First-principles data

## amorphous InGaZnO4 (cooled at 270 K/ps), In atom (bonded to 6 O; 3.06 Å from the defect) at interstitial H (charge -1; as H on metal; nearest metals Zn at 1.6 Å, In at 1.9 Å, Zn at 2.9 Å, In at 3.1 Å and Ga at 3.2 Å)
HSE06 on r2SCAN geometries results
remark: such values missed their lab check, which had only other elements; a learned potential made the glass; usually not the lowest form at this charge
quadrupole coupling constant C_Q of ¹¹⁵In: -146 MHz